Calculated properties

## amorphous In-Ga-Zn-O (In:Ga:Zn = 1:3:6), Zn atom (neighbours O at 1.88, 1.94 and 2.04 Å; nearest metal Ga at 3.00 Å; 1.89 Å from the defect) with the most spin in its sphere at an O vacancy (charge +1; the missing O was bonded to 4 Zn; nearest metals Zn at 1.9 Å, Zn at 2.0 Å, Zn at 2.3 Å, Zn at 2.5 Å and Zn at 2.6 Å)
HSE06 on r²SCAN geometries results
remark: a learned potential made the glass; it may ionize in a larger cell; this form is never the stable one in HSE06
s-orbital spin population in the atom's PAW sphere: 0.042 electrons
spin-up minus spin-down p occupancy of the atom's PAW sphere: 0.039 electrons
d spin density integrated over the atom's PAW sphere: 0.012 electrons

## InGaZnO4 with an amorphous structure, O atom (bonded to 1 In and 2 Ga; 3.60 Å from the defect) at an O vacancy holding one H (charge +1; as H on metal; the missing O was bonded to 3 In and 1 Ga; nearest metals Ga at 1.9 Å, In at 2.2 Å, In at 2.4 Å, In at 2.6 Å and Ga at 3.6 Å)
r2SCAN results
remark: not checked against measurements; a learned potential made the glass; without the cell's charged background, about 0.2 eV higher per unit of positive charge; with the core hole its sign may differ
O 1s binding energy shift without final-state effects, relative to the O average in the defect-free film: 0.26 eV
change in the atom's initial-state O 1s binding energy on introducing the defect: 0.14 eV

## amorphous SiO2 with 4.1 OH/nm², reaction aniline → NHPh* + H* (by N-H scission, opening one of the surface's Si-O bonds), supercell area of 1.45 nm²
r²SCAN+rVV10 results
remark: one patch of a glass that a learned potential made; the slab has a lower form
length of the new H-O bond in the product: 0.97 Å
length of the new N-Si bond in the product: 1.72 Å

## silicon-I, vanadium interstitial, 1 × 10^20 defects per cm^3, each with charge +2 and 3 unpaired electrons, no phonon scattering by free carriers
r²SCAN + T-matrix and Boltzmann transport results
remark: this method missed its lab check on dopants that give free carriers; leaves out scattering by the defect's spin or reorientation
mode-averaged phonon-defect scattering rate at 1 THz with only the interatomic force constants (IFCs) perturbed: 0.013 ns⁻¹
mode-averaged phonon-defect scattering rate at 1.5 THz with only the interatomic force constants (IFCs) perturbed: 0.078 ns⁻¹
mode-averaged phonon-defect scattering rate at 2 THz with only the interatomic force constants (IFCs) perturbed: 0.31 ns⁻¹
mode-averaged phonon-defect scattering rate at 3 THz with only the interatomic force constants (IFCs) perturbed: 3.5 ns⁻¹
mode-averaged phonon-defect scattering rate at 4 THz with only the interatomic force constants (IFCs) perturbed: 42 ns⁻¹
mode-averaged phonon-defect scattering rate at 6 THz with only the interatomic force constants (IFCs) perturbed: 110 ns⁻¹

## monoclinic HfO2 [P21/c], Hg on Hf's site, net spin 0 μB at charge +2 and 1 μB at charge +1
r2SCAN results
remark: such values missed their lab check
0 K emission peak width (FWHM) for capture of a CBM electron by the +2 charge state: 0.47 eV

## GaN(10-10), with one NH2 on each top Ga and one H on each top N, reaction N-H* + SiMe3(NMe2) → N-SiMe3* + HNMe2 (first ligand exchange), 0.99 nm² cell
HSE06-D3(BJ)//r²SCAN+rVV10 results
remark: not checked against measurements
E_ads of the unreacted molecule (negative = bound): -0.65 eV
overall reaction energy, from separated reactants to separated products: -0.37 eV
E_rxn with the gaseous product still adsorbed, relative to the separated reactants: -0.80 eV
desorption energy E_des (gaseous product): 0.43 eV

## reaction Ru(Me-amd)(CO)* → Ru(Me-amd)* + CO* on Ru(10-15), Me-amd: N,N'-dimethylacetamidinate
rev-vdW-DF2 results
TS Ru···C distance (bond cleavage): 2.36 Å
TS imaginary mode frequency with a frozen slab (absolute value): 98 1/cm
net adsorbate charge at the transition state from Bader analysis: -0.42 e
ΔE_ZPE‡ for the forward reaction: -0.02 eV

## Sn(iPr)(NMe2)3 adsorbed on hydroxylated α-Al2O3(0001), with 15.3 bridging OH per nm², coverage 0.73 per nm², intact
rev-vdW-DF2//r²SCAN+rVV10 results
remark: not checked against measurements
binding energy to the surface (negative if bound): -0.99 eV